compound & space group & functional & remark & transverse elastic wave velocity in the polycrystal [km/s] & Debye temperature (elastic) [K] \\
\hline
TaWSi2 & Amm2 & HSE06 & - & 2.868 & 390.4 \\
ordered Hf1.5Zr0.5Ge0.5Si0.5 & C2 & PET-MAD-S 1.6 (machine-learned potential) & - & 2.784 & 343.4 \\
Sc4S3O4 & Amm2 & GGA-PBEsol & - & 3.640 & 505.8 \\
Ge3Si11 & I-4m2 & GGA-PBEsol & - & 4.426 & 532.6 \\
BeAg2I2Br2 & Fmm2 & PET-OMAD-S (machine-learned potential) & - & 1.093 & 116.9 \\
MoSiGe & P3212 & GGA-PBEsol & - & 4.184 & 571.8 \\
SnPb3Ge8 & Cm & r²SCAN & - & 1.771 & 194.5 \\
ordered Hf1.5Zr1.5Rh2Cu & I4/mmm & PET-MAD-S 1.6 (machine-learned potential) & - & 1.564 & 203.7 \\
BaYAuTe3 & Cmcm & GGA-PBEsol & - & 1.585 & 168.7 \\
Ba2Sn3O8 & C2/m & HISS & - & 2.642 & 351.2 \\
FeGa2 & Fm-3m & HSEsol & not the ground state; doubtful & 2.501 & 344.5 \\
BaCaCO3F2 & P6_3/mmc & GGA-PBEsol & - & 2.836 & 397.5 \\
ScSbS2 & P1 & GGA-PBEsol & - & 2.016 & 232.9 \\
ordered Cd0.25Zn0.75Se0.75Te0.25 & Cm & GGA-PBEsol & - & 1.985 & 226.2 \\
ordered Ti2Mo0.5W0.5Al3 & C2/m & PET-OMAD-S (machine-learned potential) & - & 3.510 & 467.7 \\
Hg3In3As2PSe3 & Cm & PET-OMat-S (machine-learned potential) & - & 1.784 & 191.8 \\